We ran r²SCAN on tetragonal Ca2Sc2Sn2O (calcium scandium tin oxide) (I4/mmm) and found that its mean Bader charge (Ca) is 1.39 e, its mean Bader charge (Sc) is 1.56 e, its mean Bader charge (Sn) is -2.18 e and its mean Bader charge (O) is -1.52 e.
When monoclinic BiMnCl6 (bismuth manganese chloride) (C2) is calculated with HSE06, the calculated band gap is 1.59 eV.
We ran r2SCAN+SOC on monoclinic KLu5Se8 (potassium lutetium selenide) (C2/m) and found that its valence split off energy is 0.40 eV, its valence spin splitting is 0.00 meV, its valence spin splitting coefficient α is 0.00 eV Å, its conduction spin splitting is 0.00 meV and its conduction spin splitting coefficient α is 0.00 eV Å.
When triclinic Nb2P4O15 (P-1) is calculated with r2SCAN shifted to the HSE06 gap, the onset of direct absorption at 1 per μm is 5.42 eV, the calculated onset above band gap is 0.12 eV, the onset of direct absorption at 10 per μm is 5.67 eV, the direct absorption at 589 nm is 0.00 per μm and the efficiency of an ideal solar cell 0.5 μm thick by direct absorption is 0.0 %.